Calculated properties

PBEsol predicts that Si: the Si(001) surface with 1 Ga and 3 H added, structure 65fbe1 has an energy change from the start of -0.29 eV.